Simulation summary

PtCo<sub>3</sub>Sc<sub>2</sub> in R-3m, v<sub>Sc</sub><sup>×</sup>, 24-atom host supercell, chemical potentials taken from the elemental phases
functional: HSE06
remark: doubtful: it includes the strain energy of another functional's geometry
defect formation enthalpy ΔH<sub>f</sub>: 2.05 eV

NbCo2Cu in Fm-3m
functional: OFR2
average DOS within approximately ±0.4 eV of the Fermi level: 0.570 states/eV per atom

Y2Se3 in C2/c, (010) surface, 12.0 Å film
functional: HSE06
conduction band minimum below the vacuum level: 3.33 eV

NbCu<sub>3</sub>S<sub>3</sub>Se in R3m, Co<sub>Cu</sub>, 1-in-12 replacement
functional: PBEsol
M<sub>tot</sub> per cell: 2 μB
max. atomic spin moment m<sub>s</sub>: 1.550 μB

Zn<sub>4</sub>Hg<sub>3</sub>Te<sub>7</sub> in Cm, Al<sub>Zn</sub> (site 1 of 4), 1-in-12 replacement
functional: TM
remark: doubtful: it includes the strain energy of another functional's geometry
ΔE<sub>sub</sub>: 0.83 eV

In<sub>2</sub>SSe<sub>2</sub> in C2/m
functional: TM
remark: doubtful: it includes the strain energy of another functional's geometry
ΔE<sub>f</sub>: -0.54 eV/atom

InSnAu<sub>4</sub>Sb<sub>2</sub>Bi<sub>4</sub> in Pm
functional: optB88-vdW
average DOS within approximately ±0.4 eV of the Fermi level: 0.382 states/eV per atom

ZnNiHf<sub>2</sub>N in P4/nmm
functional: MACE-MPA-0 (machine-learned potential)
lowest Γ-point phonon frequency excluding acoustic modes (imaginary reported as negative): 66.65 1/cm

Ta<sub>3</sub>TiC<sub>2</sub>Sn<sub>2</sub> in P3m1, v<sub>C</sub><sup>×</sup> (next to 6 Ta), 32-atom host supercell, chemical potentials taken from the elemental phases
functional: r2SCAN+SOC
defect formation enthalpy ΔH<sub>f</sub>: 1.98 eV

Hf3TaRh2 in P4/mmm, (110) surface, 4.6 Å film
functional: PBEsol
electron work function: 3.99 eV

Zn5Se3Te2 in R3m, neutral Zn vacancy (site 5 of 5), 40-atom cell, from the pure elements
functional: HSE06
remark: doubtful: it includes the strain energy of another functional's geometry
defect formation enthalpy ΔH<sub>f</sub>: 3.68 eV

W<sub>3</sub>Ta in Immm
functional: optB86b-vdW
remark: doubtful: it includes the strain energy of another functional's geometry
ΔE<sub>f</sub>: -0.09 eV/atom

CuGe2As3 in Cc
functional: r2SCAN
calculated E<sub>gap</sub>: 0.00 eV

Al<sub>3</sub>NiRh<sub>2</sub> in P4/mmm, v<sub>Al</sub><sup>×</sup> (8-fold site), 24-atom host supercell, chemical potentials taken from the elemental phases
functional: r2SCAN+rVV10
defect formation enthalpy ΔH<sub>f</sub>: 2.78 eV

W<sub>2</sub>N<sub>3</sub>, nanosheet
functional: r2SCAN
a-axis lattice constant: 2.894 Å
vertical distance between the top and bottom atoms: 5.137 Å

OsSrO<sub>3</sub>(001) slab in C2/m, 8.2 Å thin film
functional: r2SCAN
ionisation energy: 4.21 eV